Computed values

[DFT-r2SCAN] BeAl2S4 in I-4: volume = 19.1 Å³/atom
[our DFT code (PBE)] gold on a film of 3 BeTe atomic layers on (110)-oriented InP: electron barrier = 0.666 eV, work of separation = 1.15 J/m²
[DFT-PBEsol] ScRhIrSi2 in P4/nmm: density = 8.59 g/cm³, states at Fermi level = 0.39 per eV per atom
[DFT-r2SCAN] OsZn2H6 in Fm-3m: volume = 7.7 Å³/atom
[DFT-r2SCAN] NaGa4 in I4/mmm, (101) face: work function = 3.28 eV
[DFT-PBE] LaCu5 in Cmcm: energy of formation = -0.12 eV/atom; vs measured: LaCu5 (P6/mmm): formation enthalpy -75.7 kJ/mol (298 K)
[VASP (PBEsol)] GeO2–SnO2 mixed crystal with 5% SnO2 and Ga impurities at a density of 10^18.3 cm⁻³ (growth conditions: 700 °C, anion share 0): Fermi level at 300 K = 0.187 eV, acceptor level = 0.114 eV, log10 of the compensating charge per cm³ = 17.99, log10 of the solubility per cm³ = 16.47, supersaturation = 0.354 eV
[DFT-r2SCAN] TlHfTeSe in P3m1: net moment = 0.00 μB/atom
[DFT-r2SCAN] Sr2Pt2BBr2 in I4/mmm: energy of formation = -1.44 eV/atom
[DFT-PBE] KLa5In2N2 in Pmma: density = 5.84 g/cm³, energy above competing phases = 97 meV/atom, cohesive energy = 4.43 eV/atom, states at Fermi level = 0.59 per eV per atom
[DFT-r2SCAN] PrCoGe in P4/nmm, no spin: energy of formation = -0.53 eV/atom
[DFT-r2SCAN] PdTh2N2 in I4/mmm: energy of formation = -1.48 eV/atom
[DFT-PBE] Th5Sn4 in P63/mcm, (0001) face: surface energy = 1.17 J/m2
[r2SCAN+rVV10] NaLaRuSi in P4/nmm: volume = 25.3 Å³/atom
[VASP (PBEsol with hybrid band edges)] WS2–WSe2 mixed crystal with 10% WSe2 and Nb impurities at a density of 10^20.6 cm⁻³ (growth conditions: 1000 °C, anion share 0.75): log10 of the holes per cm³ = 20.60, acceptor level = 0.182 eV, supersaturation = 0.113 eV
[DFT-HSE06] Pt7AuO16 in C2/m: volume = 10.7 Å³/atom